## trigonal zirconium molybdenum oxide ZrMo$_{2}$O$_{8}$ (P$\bar{3}$m1, #164)
HSE06+BSE results
binding energy of the lowest direct exciton: 1.263 eV
energy of the lowest bright exciton: 3.687 eV
refractive index at 589 nm with excitons: 2.099

## Ni3Au5 (Cmmm), Pd substituting for Au (site 1 of 3), 1 in 20
r2SCAN results
substitution energy: -0.3 eV

## monoclinic ordered Y$_{2}$HfAs$_{0.5}$P$_{2.5}$ (C2/m, #12)
PBEsol results
computed band gap: 0.0 eV

## tetragonal intermetallic ZrVRh$_{6}$ (P4/mmm, #123), Mo$_{\mathrm{V}}$, 1 in 4
BEEF-vdW results
density of states within about 0.4 eV of the Fermi level: 0.764 states/eV per atom

## intermetallic VMo, (001) slab, about 12 Å thick ({100} on the underlying cubic axes), with Re for the outermost Mo
r2SCAN results
work function: 4.2 eV

## LiSrBi (Pnma), (100) surface, 16.2 Å film
WC results
remark: doubtful: it includes the strain energy of another functional's geometry
surface energy: 0.9 J/m²

## monoclinic SnHfS$_{2}$Te$_{2}$ (P2/m, #10), two-dimensional crystal, 2 layers
rev-vdW-DF2 results
density of states within about 0.2 eV of the Fermi level: 0.171 states/eV per atom

## tetragonal lanthanum nickel gold antimonide La$_{2}$Ni$_{4}$AuSb$_{3}$ (P$\bar{4}$m2, #115), Hg$_{\mathrm{Au}}$, 1 in 4
r2SCAN+rVV10 results
substitution energy: 0.3 eV